First-principles data

When a neutral Zn vacancy in Zr-Au-Zn compound Zr2AuZn (I4/mmm) (32-atom supercell, elemental reference states) is calculated with MACE-MPA-0 (machine-learned potential), the ΔE_f is 1.5 eV.
We ran SevenNet-l3i5 (machine-learned potential) on the Ru-Cu-Al compound Ru2CuAl3 (P4/nmm) and found that its E_f is -0.6 eV atom⁻¹.